Si: the Si(001) surface with 1 Ga and 3 H added, structure a36571 by PBEsol => total energy change from the initial state -0.12 eV
HfO2: monoclinic HfO2 with 1 C and 2 F added, structure 548c15 by PBEsol => total energy change from the initial state -0.12 eV
SiC: 4H-SiC with 1 O added, and 2 C and 1 Si removed, in charge state +2, structure 09187d by PBEsol => total energy change from the initial state -2.43 eV
GaN: GaN with 1 C, 1 Ga and 1 O added, and 2 N removed, in charge state +1, structure 01cd29 by PBEsol => total energy change from the initial state -0.40 eV
Al2O3: the α-Al2O3(0001) surface with 1 F, 1 O and 1 H added, structure a837eb by r²SCAN => total energy change from the initial state -1.51 eV
SiO2: α-quartz with 1 F, 1 N and 3 H added, in charge state −1, structure 539f37 by PBEsol => total energy change from the initial state -0.93 eV
Ge: the Ge(001) surface with 3 O and 1 P added, structure b4476f by PBEsol => total energy change from the initial state -4.76 eV